Calculated properties

According to HSE, a C dangling bond (backed by three Si) with added CH3 near the interface of SiO2 on the polar faces of 4H-SiC (0.9 Å into the 4H-SiC from interface 2, the C face, (000-1), of 4H-SiC against SiO2) (remark: one site in one model; shallow levels aren't counted; a lower structure may be missing; its depth differs with its charge) has a most stable charge state from the VBM to the CBM of 4H-SiC of 0.00 e.